Computed values

DFT (r2SCAN) predicts that phi-AgIn2 (I4/mcm) (at 1 GPa) has a near-Fermi-level density of states (DOS, window half-width ≈ 0.2 eV) of 0.375 states/eV per atom.
DFT (r2SCAN) gives CuAgGa2Br8 (C2) a smallest first-neighbour distance of silver of 2.689 Å and a longest Ag bond length in the first coordination shell of 2.704 Å.